Calculated properties

1. monoclinic Pd6SnBi2 intermetallic (Cm): PBEsol density of states within about 0.4 eV of the Fermi energy 0.394 states/eV per atom
2. V6Cr5Al (Immm), Fe substituting for V (next to 2 Al, 6 Cr and 6 V), 16.7% Fe: mBEEF density of states within about 0.4 eV of the Fermi energy 0.801 states/eV per atom
3. tetragonal TiRuPtAl intermetallic (P4mm), Sc substitutional on Ti (ScTi), 1 in 8: r²SCAN+SOC density of states within about 0.4 eV of the Fermi energy 0.428 states/eV per atom
4. tetragonal MnFe6Pt3Ni4 intermetallic (P4mm): HISS (remark: doubtful: the cell isn't fully relaxed) density of states within about 0.4 eV of the Fermi energy 0.222 states/eV per atom, spin polarization near the Fermi level -8.46 %, highest spin magnetic moment among all atomic sites 4.147 μB
5. tetragonal calcium tin antimonide CaSn2Sb (P4/mmm), neutral O at an interstitial site (O_i), 32-atom cell: rMS-RPBEl density of states within about 0.4 eV of the Fermi energy 0.465 states/eV per atom
6. cubic AgInSn intermetallic (F-43m): TPSS (remark: doubtful) density of states within about 0.4 eV of the Fermi energy 0.352 states/eV per atom
7. cubic Pd3In intermetallic (Pm-3m), Ge substitutional on In (GeIn), 1 in 8: r2SCAN density of states within about 0.4 eV of the Fermi energy 0.689 states/eV per atom
8. orthorhombic tantalum niobium nitride Ta2NbN3 (Amm2): MS2 (remark: doubtful: the average over energy may be far from the value at the Fermi level itself, and can even change the other way) density of states within about 0.4 eV of the Fermi energy 0.067 states/eV per atom
9. VNi5 (Cmmm), neutral V vacancy, 36-atom cell: SCAN+rVV10 density of states within about 0.4 eV of the Fermi energy 1.213 states/eV per atom
10. tetragonal Ta8Ag intermetallic (I4/mmm): HISS density of states within about 0.4 eV of the Fermi energy 0.658 states/eV per atom
11. cubic TiNb3CN3 (Pm-3m): HISS density of states within about 0.4 eV of the Fermi energy 0.362 states/eV per atom
12. orthorhombic PtNi5Al6 intermetallic (Pmmm), neutral Ni vacancy (VNi) (site 1 of 3), 24-atom cell: r2SCAN density of states within about 0.4 eV of the Fermi energy 0.402 states/eV per atom